Calculated properties

r2SCAN+rVV10 predicts that the reaction F* + H* → HF(g) (recombinative desorption) at two bonded surface atoms (Ge-F and Ge-H) on H-terminated Ge(110) except at the reaction site (lateral cell area of 1.36 nm²) (remark: this method missed its lab check on barriers) has a reaction barrier of 2.09 eV and a reverse activation barrier measured from the adsorbed final state of 0.62 eV.
rev-vdW-DF2//r2SCAN+rVV10 gives the etch step (*O)Si(OH)3 + H2O(g) + H2O(g) → *OH + H2O(g) + Si(OH)4(g) (H2O breaking the last Si-O back bond, with a second H2O as the proton's relay; once the site has reacted with 2 H2O) on α-quartz SiO2(10-10) with 7.6 vicinal silanols per 100 Å² (1.31 nm² slab model) (remark: r2SCAN+rVV10 missed its lab check on barriers; a higher saddle may lie on the way; other bonds change too) a forward barrier from the adsorbed state of 1.41 eV, an ETS (relative to separated reactants) of 0.09 eV and an E(TS) − E(adsorbed products) of 0.96 eV.